Calculations on Al1 Ga1 Te3 in No. 9 with hybrid DFT (HSE06) yield a calculated band gap of 1.40 eV.
Calculations on Nd2 S1 Si1(0 1 0) in No. 63 with DFT (r2SCAN) yield a r²SCAN adsorption energy E_ads of molecularly adsorbed CH₄ of -0.11 eV.